Simulation summary

a calculation of the electrons' pair interaction (RPA screening on LDA's bands, with Morel-Anderson retardation) gives LiRuGa₂ (space group Fm3̄m, cubic) a renormalised Coulomb pseudopotential (phonon energy 25 meV) of 0.10.
a calculation of the electrons' pair interaction (RPA screening on LDA's bands, with Morel-Anderson retardation) predicts that Sc₂Zr₂MoTc₇ (space group R3m, rhombohedral) has a renormalised Coulomb pseudopotential (phonon energy 25 meV) of 0.12.
a calculation of the electrons' pair interaction (RPA screening on LDA's bands, with Morel-Anderson retardation) predicts that CaRu₂P₂ (space group I4/mmm, tetragonal) has a renormalised Coulomb pseudopotential (phonon energy 25 meV) of 0.07.